Simulation summary

SevenNet-0 (machine-learned potential) run on tetragonal NiRb3O2 (space group P4_2/mnm, No. 136), +1.5% [110] uniaxial strain finished: atomic volume = 25.5 Å^3/atom
rev-vdW-DF2 run on monoclinic BiAs2ScSe2Te4 (space group Pm, No. 6) finished: atomic volume = 28.5 Å^3/atom